DFT results

formula & system & functional & remark & result \\
\hline
amorphous InGaZnO4 (cooled at 270 K/ps) & O atom (bonded to 1 In, 1 Ga and 1 Zn; 3.41 Å from the defect) at interstitial H (charge -1; as a hydroxyl; nearest metals Ga at 2.4 Å, In at 2.5 Å, Zn at 2.6 Å, In at 2.7 Å and Zn at 2.7 Å) & DFT (r2SCAN) & such values missed their lab check; a learned potential made the glass; it may ionize in a larger cell; metals trap two of the electrons, and in HSE06 such forms are almost never as stable as charge +1; includes a lasting rearrangement of the glass; the sign means little, as η is near 1 & ¹⁷O NMR quadrupolar coupling parameter C_Q -3.30 MHz; quadrupole asymmetry parameter η 0.98 \\
amorphous oxide with a metal composition of In:Ga:Zn = 3:1:1 & O atom (bonded to 3 In and 1 Zn; 3.32 Å from the defect) at an O vacancy holding one H (charge +1; as H on metal; the missing O was bonded to 2 In and 2 Zn; nearest metals Zn at 2.0 Å, In at 2.1 Å, In at 2.4 Å, Zn at 2.6 Å and Zn at 3.1 Å) & HSE06 on r²SCAN geometries & such values missed their lab check; a learned potential made the glass; the sign means little, as η is near 1 & ¹⁷O NMR quadrupolar coupling parameter C_Q -2.38 MHz \\